{"formula": "NbSi2N4", "sg": "P6_3/mmc, #194", "xc": "DFT-r2SCAN", "calculated energy gap [eV]": 0.43}
{"formula": "1T-Li2NiO2", "xc": "DFT-HSE06", "HSE06 maximum zone-center phonon frequency without the non-analytical term correction [cm^-1]": 599, "IR intensity of the strongest mode (HSE06) [km/mol per formula unit]": 1346, "volume-normalized sum of all IR mode intensities calculated with HSE06 [km/mol per Å³]": 59.45, "fraction of the total IR intensity in the strongest line (HSE06) [%]": 55, "HSE06 frequency of the most intense IR mode [cm^-1]": 539}
{"formula": "BaZn2N2", "sg": "I4_1/amd, #141", "case": "(101) surface", "xc": "DFT-r2SCAN", "surface formation energy [J/m^2]": 0.82}
{"formula": "GeSeS", "sg": "Pmmn, #59", "xc": "rev-vdW-DF2", "volume [Å^3/atom]": 24.0}
{"formula": "Hg2CdZnSe4", "sg": "P-42m", "xc": "r2SCAN+rVV10", "mass per unit volume [g/cc]": 6.87, "decomposition energy (negative if stable) [meV atom⁻¹]": 23, "atomization energy per atom [eV/atom]": 2.41}
{"formula": "TaSi2", "sg": "I4/mmm, #139", "case": "(211) surface", "observed": "TaSi2 (P6222): work function 4.71 eV (298 K)", "xc": "DFT-r2SCAN", "workfunction [eV]": 4.48}
{"formula": "Ca2Lu3Zn2N5", "sg": "I4/mmm, #139", "xc": "DFT-r2SCAN", "volume [Å^3/atom]": 14.2}
{"formula": "HfNb2ON4", "sg": "Cmc2_1, #36", "xc": "DFT-r2SCAN", "magnetization M [μ_B/atom]": 0.00}
{"formula": "Sc21Zr6N26", "sg": "R-3m, #166", "xc": "DFT-r2SCAN", "volume [Å^3/atom]": 11.8}
{"formula": "HgGa2SiSb4", "sg": "I-42m, #121", "xc": "r2SCAN+rVV10", "compression modulus [GPa]": 55}
{"formula": "Sm2GeO5", "sg": "C2/c, #15", "xc": "DFT-r2SCAN", "remark": "4f moments left out", "magnetization M [μ_B/atom]": 0.00}
{"formula": "HgTaO3", "sg": "P-4n2", "xc": "DFT-HSE06", "calculated minimum vertical gap between the valence and conduction bands [eV]": 4.49}
{"formula": "ordered Mg0.25Cd0.75Te2", "sg": "R-3, #148", "case": "temperature: 900, bands: hse06, carriers: electrons, doping: 19", "xc": "strained cells' stresses (r2SCAN+rVV10)", "longitudinal modulus used as AMSET input [GPa]": 73}
{"formula": "Sr2MgTeO6", "sg": "C2/m", "xc": "G0W0 with spin-orbit coupling", "calculated energy gap [eV]": 5.61}
{"formula": "Sr2Te7O16", "sg": "P1, #1", "xc": "DFT-HSE06", "calculated minimum vertical gap between the valence and conduction bands [eV]": 3.83, "calculated band gap with SOC [eV]": 3.61}
{"formula": "Mg3BiN", "sg": "Pm-3m", "case": "gap: G0W0, wavelength: 365, period: 100, width: 30, height: 150", "xc": "r2SCAN with the gap of G₀W₀@r2SCAN, with independent particles", "Re(ñ) of the film at 365 nm": 4.42, "extinction coefficient k of the film at 365 nm": 1.70}
{"formula": "Y3Cu8MgO16", "sg": "P1", "xc": "r2SCAN+U", "volume [Å^3/atom]": 10.6}
{"formula": "MgGa(BO3)(CO3)", "sg": "R3, #146", "xc": "DFT-HSE06", "calculated minimum vertical gap between the valence and conduction bands [eV]": 6.15}
{"formula": "SrCaN", "sg": "R3m", "case": "spin-orbit: if heavy", "xc": "DFT-r2SCAN", "ρph(300 K) along the best-conducting direction (r2SCAN, SOC-corrected where applicable) [μΩ-cm]": 6.65, "r2SCAN electrical resistivity anisotropy ratio (max/min, including any SOC correction)": 18.13, "phonon contribution to the resistivity at 77 K from Ziman's formula with the r2SCAN functional and any spin-orbit coupling (SOC) correction [μΩ-cm]": 1.10, "r2SCAN phonon-limited temperature coefficient of resistivity α at 300 K with any correction for spin-orbit coupling [% per K]": 0.397, "electron transport relaxation time τtr at 300 K (Drude model, r2SCAN, incl. any SOC correction) [fs]": 68.4, "ħω_p (r2SCAN, incl. any SOC correction) [eV]": 2.72}
{"formula": "YSc2Zr", "sg": "R-3m, #166", "case": "spin-orbit: if heavy", "xc": "DFT-r2SCAN", "logarithmic average phonon frequency ω_log in r2SCAN, including any spin-orbit correction [meV]": 11.5, "clean-limit London penetration depth (r2SCAN, with any spin-orbit correction) [nm]": 88, "r2SCAN superconducting coherence length in the clean limit, including any spin-orbit correction [nm]": 19, "r2SCAN pairing gap variation over the Fermi surface, with spin-orbit correction if any [%]": 83, "electron–phonon coupling constant times mean square phonon energy (r2SCAN, including any spin–orbit correction) [meV²]": 190}
{"formula": "NdBiBr", "sg": "P4/nmm", "case": "(111) surface", "xc": "r2SCAN+rVV10", "workfunction [eV]": 3.42}
{"formula": "Ta5Nb2", "sg": "P6/mmm, #191", "case": "(11-22) surface", "xc": "DFT-r2SCAN", "workfunction [eV]": 3.81}
{"formula": "LiAgTe6", "sg": "P1, #1", "case": "(-121) surface", "xc": "r2SCAN+rVV10", "surface formation energy [J/m^2]": 0.33}
{"formula": "Zr3BN", "sg": "Cmcm, #63", "xc": "DFT-r2SCAN", "mass per unit volume [g/cc]": 6.60, "decomposition energy (negative if stable) [meV atom⁻¹]": 74, "atomization energy per atom [eV/atom]": 6.68, "electronic density of states at the Fermi level N(EF) [per eV per atom]": 0.54}